Calculated properties

According to HSE06, substitutional zinc in carbon in Fd-3m, #227 (charge -1, spin 1/2, about C3v symmetry, nucleus: Zn with 4 C at 1.78 to 1.85 Å, part of the defect, 1.85 Å from the atom with the most spin) has an eQV_zz/h (⁶⁷Zn) of 87.3 MHz, a η_EFG of 0.00, a Voronoi atomic spin population ρ of 0.134 electrons, a s contribution to the site's PAW-sphere spin magnetisation of -0.006 electrons, a p-projected spin magnetization within the atom's PAW sphere of 0.113 electrons and a d-orbital spin population in the atom's PAW sphere of 0.071 electrons.